We ran PET-OMat-S (machine-learned potential) on tetragonal Pd3RhFe4 (P4/mmm, No. 123) and found that its energy of formation is 0.0 eV per atom.

We ran r²SCAN on rhombohedral Pb2RuCaO6 (R-3, No. 148) and found that its lattice constant a is 5.936 Å, its lattice constant c is 13.54 Å, its density is 7.854 g/cm³, its mean distance to the nearest neighbour is 2.075 Å, its shortest distance from O to its first shell of neighbours is 1.928 Å and its longest distance from O to its first shell of neighbours is 1.928 Å.

When monoclinic C12H12S4 (C2/m, No. 12) (at 4.5 GPa) is calculated with HSEsol, the theoretical smallest direct gap is 2.682 eV.

When tetragonal Be4KAs3 (P4/mmm, No. 123) is calculated with r²SCAN, the mean electron mass is 0.40 electron masses.

When monoclinic Hg2PtPd2O8 (C2/m, No. 12) is calculated with MACE-MPA-0 (machine-learned potential), the energy of formation is -0.5 eV per atom.

We ran r2SCAN+rVV10 on CaAl2ZrO6 (R32) and found that its mean electron mass is 1.40 electron masses.

When rhombohedral InHgPTe (R3m, No. 160) is calculated with PET-OMat-S (machine-learned potential), the elastic constant C44 is 12.09 GPa, the Poisson's ratio (Hill average) is 0.320, the longitudinal speed of sound in a polycrystal is 3.204 km/s, the transverse speed of sound in a polycrystal is 1.649 km/s and the elastic Debye temperature is 174.7 K.

When Ba3MnSb2O6 (P-3m1) (at 3 GPa) is calculated with r²SCAN, the change in volume is -3.496 %.

When orthorhombic Mg2Sn3Se2Te3 (Immm, No. 71) (biaxially strained by -0.75% in the (001) plane) is calculated with r²SCAN, the energy relative to the unstrained cell is 1.033 meV/atom and the mean in-plane stress, positive in tension is -0.767 GPa.

When Rh4NiPt5 (P3m1) (on the lattice of Rh4NiCu5) is calculated with r²SCAN (remark: doubtful), the net moment is 0.4 μB per atom.

When rhombohedral Fe3VZr2 (R-3m, No. 166) (moments aligned ↑↑↓) is calculated with WC (remark: doubtful: it includes the strain energy of another functional's geometry), the energy relative to the parallel start is 45.14 meV per Fe atom.

When alpha-oxygen (C2/m, No. 12) (at 4.5 GPa) is calculated with rVV10 (remark: doubtful), the hole mass (harmonic mean over directions) is 3.088 m_e.

When tetragonal Mg2CaGe2 (I4/mmm, No. 139) is calculated with OFR2, the energy of formation is -0.4 eV per atom.

We ran GGA-PBEsol on tetragonal Fe3YBa2O8 (P4/mmm, No. 123) (biaxially strained by -2.25% in the (100) plane) (remark: doubtful) and found that its energy relative to the unstrained cell is 10.50 meV/atom and its mean in-plane stress, positive in tension is -6.075 GPa.

When AlBr2I (C2/m) is calculated with HSE06+D3, the mean distance from the Al site to its 6 nearest neighbours is 2.578 Å.

We ran rev-vdW-DF2 on rhombohedral Ti3S5Se (R3, No. 146) and found that its energy of formation is -1.4 eV per atom.

When tetragonal Cu2BeGeS4 (I-4, No. 82) (biaxially strained by -1.5% in the (001) plane, cell otherwise fixed) is calculated with PET-OMat-S+D3(BJ) (machine-learned potential), the energy relative to the unstrained cell is 4.957 meV/atom and the mean in-plane stress, positive in tension is -3.262 GPa.

When tetragonal Al3Ni2Co2Hf (P-4m2, No. 115) (cell parameters taken from HfCo2Ni2Ga3) is calculated with r²SCAN, the mean distance to the nearest neighbour is 2.513 Å and the mean distance from the Al site to its first shell of neighbours is 2.608 Å.

When hexagonal FeTi2N (P6_3/mmc, No. 194) is calculated with HSE12s, the largest spin moment on one atom is 2.671 μB.

We ran r²SCAN on orthorhombic Na5CsAs2 (Immm, No. 71) and found that its volume is 33 Å³ per atom.

We ran GGA-PBEsol on tetragonal B5PN2Sb2 (I-4m2, No. 119) and found that its volume is 11 Å³ per atom.

When In2Se (Pnnm) is calculated with GGA-PBEsol, the volume is 27 Å³ per atom.

We ran r2SCAN+rVV10 on InSb4Se7 (P-3m1) (on the lattice of InSb4Te7) and found that its mean distance to the nearest neighbour is 2.876 Å and its mean distance from the Se site to its first shell of neighbours is 2.952 Å.

When Mn2Mo2Cr3Ru (Pmmm) (at 9 GPa) is calculated with BEEF-vdW (remark: doubtful), the net moment is 0.4 μB per atom.